First-principles data

Within r2SCAN meta-GGA, Ta₃MgB₈ (space group P6/mmm, hexagonal) is found to have a resistivity × MFP, worst axis of 19.9 ×10⁻¹⁶ Ω m². LaY2Cu3 (space group P4/mmm) was studied in r2SCAN meta-GGA, where its resistivity × MFP, worst axis equals 15.9 ×10⁻¹⁶ Ω m².